Compound, Symmetry, Case, Functional, Result
wurtzite AlN, P6₃mc, "pair made of Mg on the Al site and Hf on the Al site, charge +1, spin 1/2, about Cs symmetry", DD-PBE0 on HSE06 geometries, total aluminum spin population -0.01 electrons; total hafnium spin population 0.00 electrons; total magnesium spin population 0.03 electrons; total nitrogen spin population 0.98 electrons
alpha-Al2O3, R-3c, "C on Al's site next to Y on Al's site, charge 0, spin 1/2, about C1 symmetry", DD-PBE0 on HSE06 geometries, total aluminum spin population 0.04 electrons; total carbon spin population 0.67 electrons; total oxygen spin population 0.28 electrons; total yttrium spin population 0.01 electrons
rutile (TiO₂), -, "pair made of F on the O site and Al on the Ti site, charge -1, spin 1/2, about C1 symmetry", PBEsol on HSE06 geometries, total aluminum spin population 0.00 electrons; total fluorine spin population 0.00 electrons; total oxygen spin population 0.02 electrons; total titanium spin population 0.98 electrons